DFT results

* Co4 Mn1 Nb1 [F-43m], m/n superlattice, m = 1, n = 1: MACE-MPA-0 (machine-learned potential) energy of formation -0.1 eV per atom
* As1 In2 Li1 S2 [I-4m2]: PET-OMat-S (machine-learned potential) energy of formation -0.7 eV per atom
* Ag1 Cu1 Mg4 Ru2 [P4/mmm], m/n superlattice, m = 3, n = 3: PBEsol energy of formation 0.0 eV per atom
* Cu1 Ti2 Zn3 [R-3m]: OFR2 (remark: doubtful: it includes the strain energy of another functional's geometry) energy of formation -0.2 eV per atom